Calculated properties

r2SCAN+rVV10 gives RuCp2 adsorbed on α-quartz SiO2(0001) with 9.7 geminal silanols per nm² (coverage 0.70 per nm², intact) a deformation energy of the surface of 0.21 eV, a deformation energy of the adsorbate of 0.02 eV, an interaction energy of the deformed adsorbate and surface of -0.82 eV and a nonlocal dispersion term of the adsorption energy of -0.42 eV.

r2SCAN+rVV10 predicts that (2,4-dimethylpentadienyl)(ethylcyclopentadienyl)ruthenium adsorbed on Mo(110), with half a layer of O in threefold hollows (2×1) (coverage 0.89 per nm², intact) has a deformation energy of the surface of 0.04 eV, a deformation energy of the adsorbate of 0.13 eV, an interaction energy of the deformed adsorbate and surface of -1.41 eV and a nonlocal dispersion term of the adsorption energy of -0.90 eV.

r2SCAN+rVV10 predicts that SiH2 on O-precovered Ir(111) (quarter monolayer, fcc hollows, 2×2 periodicity) (coverage 0.98 per nm², intact) (remark: at best metastable, as a reacted form is lower in r2SCAN+rVV10; a bond of the surface opens) has a deformation energy of the surface of 1.31 eV, a deformation energy of the adsorbate of 0.24 eV, an interaction energy of the deformed adsorbate and surface of -6.23 eV, a nonlocal dispersion term of the adsorption energy of -0.25 eV, a zero-point energy change on adsorption of 0.19 eV and a highest harmonic wavenumber of the adsorbate of 2194 cm-1.

r2SCAN+rVV10 gives aniline adsorbed on Si0.5Ge0.5(100), with OH on each dimer's Si and H on its Ge, on alternate sides of the row (coverage 0.82 per nm², intact) (remark: one random arrangement of the alloy) a deformation energy of the surface of 0.13 eV, a deformation energy of the adsorbate of 0.08 eV, an interaction energy of the deformed adsorbate and surface of -0.97 eV and a nonlocal dispersion term of the adsorption energy of -0.30 eV.